Simulation summary

Compound  Space group  experimental value  Functional  Result
rhombohedral FeVO₃  R3c, rhombohedral  FeVO3 (phase not stated): saturation moment per atom 0.03 μB (4.2 K, at 11 kG, weak net moment, vibrating coil magnetometer)  r²SCAN  largest atomic magnetic moment 3.70 μ_B; spontaneous magnetization 0.70 T; magnitude of the spin polarisation P at the Fermi energy 100 %
rhombohedral Na₃Cr₃TiO₈  R-3m, rhombohedral  -  r2SCAN+U  largest atomic magnetic moment 2.44 μ_B; spontaneous magnetization 0.00 T; E(lowest non-FM order) − E(FM) -17 meV per magnetic atom
trigonal MnMo₂O₇  P312, trigonal  -  r2SCAN+U  largest atomic magnetic moment 4.22 μ_B; spontaneous magnetization 0.00 T; E(lowest non-FM order) − E(FM) -3 meV per magnetic atom
rhombohedral Na₃Cr₄F₁₂  R-3, rhombohedral  -  r2SCAN+U  largest atomic magnetic moment 3.12 μ_B; spontaneous magnetization 0.71 T; E(lowest non-FM order) − E(FM) 7 meV per magnetic atom